DFT results

We ran EAM (force field) on Zr$_2$PdAl$_2$ (P4/mbm, #127) (remark: without LO-TO splitting) and found that its highest optical phonon frequency at Γ is 330 cm⁻¹.